First-principles data

DFT-HSE06 run on Sc10Ge3Te3 (No. 189), neutral Ge-on-Te antisite (GeTe), 32-atom cell, from the pure elements (remark: doubtful: it includes the strain energy of another functional's geometry) finished: ΔEf = -0.10 eV
vdW-DF3-opt2 run on CaLaGeSn (C2) finished: calculated E_gap = 0.00 eV
DFT-PBEsol run on Pd2CoNiSb8 (No. 2) finished: ΔHf = -0.28 eV/atom
vdW-DF-cx run on FeB-type TiSi (No. 62), (110) facet, 7.9 Å film finished: density of states within about 0.2 eV of the Fermi energy = 0.658 states/eV per atom
DFT-HSE06 run on AlTiNbO6 (Cc), Cd substituting for Al, 1 in 4 finished: cell length a = 12.28 Å, b lattice parameter = 7.815 Å, lattice parameter c = 5.452 Å, ⟨d⟩ from the doped site to its 4 NNs = 2.197 Å, lattice volume change on a per-atom basis = 2.157 %
HSEsol run on Ca2PdAl3 (No. 166), neutral Al-on-Ca antisite (AlCa), 24-atom cell finished: density of states within about 0.4 eV of the Fermi energy = 0.382 states/eV per atom
DFT-HSE06 run on CrPdAg2 (No. 123) finished: shear sound speed (polycrystalline) = 2.079 km s⁻¹, elastic-constant Debye temperature TD = 271.8 K
DFT-HSE06 run on foordite SnNb2O6, Ta at the Nb position (TaNb), 1 in 8 finished: ΔE_sub = -0.68 eV
MS-PBEl run on Hf3ZrIr4Sn4 (No. 6) finished: density of states within about 0.4 eV of the Fermi energy = 0.464 states/eV per atom
DFT-HSE06 run on ScZnIn2 (Cmcm), (001) surface, 12.4 Å film (remark: doubtful: it includes the strain energy of another functional's geometry) finished: γ_surf = 0.88 J/m²
OFR2 run on UCuO4 (P21/c) finished: density of states within about 0.4 eV of the Fermi energy = 0.402 states/eV per atom
DFT-r2SCAN run on SrMg6La5 (No. 71), (100) facet, 8.3 Å film finished: mean NN distance = 3.374 Å, extent of the slab's atomic coordinates along the surface normal = 6.188 Å, shortest interatomic distance = 3.324 Å
DFT (LDA) run on Ir2Co3 (No. 139) finished: density of states within about 0.4 eV of the Fermi energy = 1.298 states/eV per atom, spin polarization near the Fermi level = -22.20 %, maximum spin magnetic moment on a single atom = 1.598 μ_B
DFT-PBEsol run on Na2MgIrO4 (No. 10), N at the O position (NO) (6-fold site), 1 in 16 (remark: doubtful: the cells may be in different spin or electronic states, so their differences needn't come from the stated change) finished: density of states within about 0.4 eV of the Fermi energy = 0.379 states/eV per atom, spin polarization near the Fermi level = -37.16 %, net spin magnetic moment per cell = 0.947 μ_B, maximum spin magnetic moment on a single atom = 0.483 μ_B
DFT-PBEsol run on Al2O3 (No. 15), (010) facet, 8.6 Å film finished: γ_surf = 1.67 J/m² [measured: Al2O3 (phase not stated): mean surface energy 0.9 J/m²]
r2SCAN+SOC run on La2Rh2Pd (P4/mbm), (101) surface, 3.4 Å film (remark: doubtful: it includes the strain energy of another functional's geometry) finished: γ_surf = 0.97 J/m²
DFT-r2SCAN run on BaNiGe2 (No. 166), (10-10) facet, 11.7 Å film finished: density of states within about 0.2 eV of the Fermi energy = 0.409 states/eV per atom
rMS-RPBEl run on In2GeSTe2 (No. 107), O at the S position (OS), 1 in 5 finished: density of states within about 0.4 eV of the Fermi energy = 0.317 states/eV per atom
DFT-HSE06 run on AlB2-type BaGa2 (No. 191), (11-20) facet, 17.5 Å film finished: calculated E_gap = 0.00 eV
DFT-PBEsol run on La3Al3Si (No. 44), (010) facet, 8.8 Å film finished: work function = 3.34 eV
DFT-HSE06 run on MnRu2As (No. 225) (remark: doubtful: it includes the strain energy of another functional's geometry) finished: ΔHf = -0.33 eV/atom
MS2 run on HgC4N2H4Br2 (No. 12), (100) facet, 11.9 Å film (remark: doubtful: it includes the strain energy of another functional's geometry) finished: γ_surf = 0.05 J/m²
HSEsol run on In4S3Se3 (C2), (100) surface, 4.9 Å film finished: calculated lowest direct band-gap energy E_dir = 1.538 eV
DFT-PBEsol run on CaPtAl (P4/nmm) finished: density of states within about 0.2 eV of the Fermi energy = 0.513 states/eV per atom
DFT-PBEsol run on SrRh2Bi2 (No. 11), (010) facet, 9.5 Å film finished: density of states within about 0.2 eV of the Fermi energy = 0.739 states/eV per atom
DFT-r2SCAN run on IrCo5Al6 (No. 65) finished: volume per atom = 11.7 Å3/atom
r2SCAN-L run on BaSiF6 (No. 225) finished: me* = 0.64 m_e
DFT-r2SCAN run on Ba5Ga2Al3Sn (P-6m2), neutral Ga-on-Sn antisite, 44-atom cell (remark: doubtful) finished: density of states within about 0.4 eV of the Fermi energy = 0.439 states/eV per atom
DFT-HSE06 run on orthorhombic perovskite CuSeO3, Te at the Se position (TeSe), 12.5% Te (remark: doubtful) finished: calculated widest band gap in the vicinity of the Fermi level = 2.961 eV [measured: undoped CuSeO3 (phase not stated): band gap 3.9 eV]
BEEF-vdW run on Ca2MnPd3As4 (No. 115), neutral Mn-on-Pd antisite (MnPd) (4-fold site), 30-atom cell finished: density of states within about 0.4 eV of the Fermi energy = 0.437 states/eV per atom, spin polarization near the Fermi level = -11.52 %, net spin magnetic moment per cell = 15.5 μ_B, maximum spin magnetic moment on a single atom = 3.732 μ_B
DFT-r2SCAN run on Pt3AgZn2 (P4/mmm), neutral Zn vacancy, 24-atom cell, from the pure elements finished: ΔEf = 2.24 eV
DD-r2SCANH run on CsKAgSb (No. 40) finished: calculated widest band gap in the vicinity of the Fermi level = 2.287 eV, calculated energy gap between occupied and unoccupied states = 2.287 eV